formula & case & method & remark & q (E$_{VBM}$ ≤ E$_{F}$ ≤ E$_{CBM}$, Si$_{0.75}$Ge$_{0.25}$) [e] \\
\hline
SiO2 on Si0.75Ge0.25(001) strained to Si & Si dangling bond (backed by two Si and one Ge, a model of the Pb1 centre) with Sb in place of the Si near the interface, 1.0 Å into the Si0.75Ge0.25 from interface 1 & r2SCAN & one site in one model; shallow levels aren't counted & 0.00 \\